DFT results

Crystal; Symmetry; Method; Result
ZrTaMnRu; P4mm; r2SCAN; "⟨V_Bader⟩(Zr) 13.3 Å3; ⟨V_Bader⟩(Ta) 14.5 Å3; ⟨V_Bader⟩(Mn) 15.5 Å3; ⟨V_Bader⟩(Ru) 19.8 Å3"
BaThI6; Cc; r2SCAN+rVV10; "⟨V_Bader⟩(Ba) 30.1 Å3; ⟨V_Bader⟩(Th) 23.0 Å3; ⟨V_Bader⟩(I) 53.0 Å3"
Rb2MnTiS4; Fddd; r2SCAN+rVV10; "m*_DOS (electrons) 3.0 m_0; NC (300 K) 1.3e+20 cm⁻³; energy distance to the next-lowest conduction band with the same spin orientation 0.28 eV; effective mass (holes) 3.2 m_0; mdh* 5.1 m_0; effective density of states in the valence band at room temperature 2.9e+20 cm⁻³"
Sc2IrPt3Sn4; P-4m2; r2SCAN; "absorption cross section per unit volume of a small sphere in water from 400 to 700 nm 16 μm²/μm³; absorption cross section per unit volume of a small sphere in water from 700 to 1350 nm 4.7 μm²/μm³"
Y6Cu11O24; P-1; r2SCAN; "11 component of the elastic stiffness tensor in Voigt notation 285 GPa; 12 component of the elastic stiffness tensor in Voigt notation 101 GPa; 13 component of the elastic stiffness tensor in Voigt notation 138 GPa; 22 component of the elastic stiffness tensor in Voigt notation 203 GPa; 23 component of the elastic stiffness tensor in Voigt notation 122 GPa; 33 component of the elastic stiffness tensor in Voigt notation 244 GPa"
LaCo2Si; R-3m; r2SCAN; "nearest-neighbour Co–Si distance 2.36 Å; nearest-neighbour La–Co distance 2.81 Å"
CaLa2MoO6; P2_1/c; r2SCAN+U; B0 146 GPa
Ba2Eu2BiAsO; I4mm; r2SCAN+rVV10; volume 30 Å^3/atom
V3AsN; Cmcm; r2SCAN; DOS at the Fermi level 0.60 per eV per atom
BaMgAg; P-62m; r2SCAN; "plasma frequency ωp 2.94 eV; Fermi-surface rms average of vF 3.55 ×10⁵ m/s; ρλ 23.2 ×10⁻¹⁶ Ω m²; minimum unscreened plasma frequency 2.54 eV; maximum plasma frequency 3.61 eV; ρλ product along the best axis 16.4 ×10⁻¹⁶ Ω m²"
Ba2Sc2Bi2As; I4/mmm; r2SCAN+rVV10; "electron occupation of the 6p subshell per bismuth atom 4.5; DOS-weighted average of E − EF over occupied Bi 6p states -2.60 eV; electron occupation of the 4s subshell per arsenic atom 1.6; DOS-weighted average of E − EF over occupied As 4s states -11.56 eV; electron occupation of the 4p subshell per arsenic atom 4.3; DOS-weighted average of E − EF over occupied As 4p states -3.64 eV"
NaPtRhO4; Imma; r2SCAN; energy separation between the two highest valence bands 0.00 eV